Simulation summary

Formula & Case & Theory & Remark & Result \\
\hline
clean hexagonal La2O3(0001) & surface O atom (bonded to H and 3 La; 0.5 Å above the adsorbate-free surface's top heavy atom) beside reacted HF (split into F (on La) and H (on O)), adsorbate coverage of 0.83 per nm² & r2SCAN+rVV10 & other products may be lower & O-H bond distance 0.96 Å; min. O-La bond distance 2.40 Å; O-La bond length (max) 2.63 Å \\
clean (010)-oriented NiSi surface (Pnma convention, b shorter than a and c) & O atom (bonded to H and Si, and to Si of the surface) of intact adsorbed SiMe3(OH), adsorbate coverage of 0.89 per nm² & r2SCAN+rVV10 & the thin slab distorts; the surface is metastable, as it has a lower form & O-H bond distance 1.00 Å; O-Si bond distance 1.74 Å; interatomic distance of the O-Si bond (adsorbate to substrate) 1.81 Å; height h above the top non-H atom of the adsorbate-free slab 1.6 Å \\
hydroxylated wurtzite ZnO(0001), with 5.6 bridging OH per nm² & surface O atom (bonded to H and Zn, and to Si of the adsorbate; 0.6 Å above the adsorbate-free surface's top heavy atom) beside intact adsorbed trisilylamine, coverage 0.92 per nm² & r2SCAN+rVV10 & the slab has an unscreened polarization field; at best metastable, as a reacted form is lower; a bond of the surface opens & O-H bond distance 0.97 Å; O-Zn bond distance 2.06 Å; length of the O-Si bond to the adsorbed species 1.77 Å \\
hydroxylated β-Ga2O3(010) (5.8 terminal OH/nm², 5.8 bridging OH/nm²) & surface O atom (bonded to H and Ga, and to Si of the adsorbate; donating an H bond to O; 0.2 Å above the adsorbate-free surface's top heavy atom) beside the adsorbed product of the step O-H* + Si2Cl6 → O-Si(SiCl3)Cl2* + HCl (SiCl3 = trichlorosilyl), adsorbate coverage of 0.73 per nm² & r2SCAN+rVV10 & the product may have lower forms & O-H bond distance 1.00 Å; O-Ga bond distance 1.93 Å; length of the O-Si bond to the adsorbed species 1.80 Å; d(H···O) of the donated H-bond 1.64 Å \\